Simulation summary

Within r2SCAN+rVV10, initially bare GaN(10-10), after adsorbing 6.1 H per nm² (0.99 nm² cell) (remark: from a provisional projection) is found to have a mean ICOHP per H-N bond, added H with 1 N neighbors of -8.71 eV and an average H–N ICOBI of added H atoms coordinated to 1 N of 0.87.